DFT results

We ran r2SCAN+rVV10 on the band of the in-plane vibration of H bonded to three W (mixed with the up-and-down vibration of H bonded to three W; the higher in wavenumber of 2 such; one mode per cell) at the reacting site after the step EtSH → SEt* + H* (EtSH dissociates at a bond to H) on pristine W(110) slab (1.1 nm² cell) (remark: the product may have lower forms) and found that its relative contribution of the named vibration to the band is 72 %.

We ran r2SCAN+rVV10 on a surface Ta atom (bonded to 5 N, and to S of the adsorbate; 0.6 Å below the adsorbate-free surface's top heavy atom) beside intact adsorbed BuSH on uncovered, distorted (100) face of TaN in its cubic phase (coverage 0.65 per nm²) (remark: the thin slab distorts; the surface is metastable, as it has a lower form) and found that its shortest Ta–N bond is 2.19 Å, its max. Ta-N bond distance is 2.33 Å and its interatomic distance of the Ta-S bond (substrate to adsorbate) is 2.63 Å.

We ran rev-vdW-DF2 on solid Ni(tmeda)(acac)2 (molecular crystal, space group Pc, 2 formula units per primitive cell) (remark: this method missed its lab check on differences between like compounds; this functional's sublimation energies depend on the pseudopotentials) and found that its ΔH_sub(298 K) is 115.5 kJ mol⁻¹.

We ran r2SCAN on a Zn atom (bonded to 4 O; 2.55 Å from the defect) at interstitial H (charge +1; as a hydroxyl; nearest metals Zn at 2.4 Å, Zn at 2.5 Å, Zn at 2.5 Å, Zn at 2.6 Å and In at 2.7 Å) in a-In-Zn-O (cation ratio In:Zn = 1:5) (remark: such values missed their lab check; a learned potential made the glass) and found that its ⁶⁷Zn NQCC (C_Q) is -15.3 MHz and its quadrupole asymmetry parameter η is 0.37.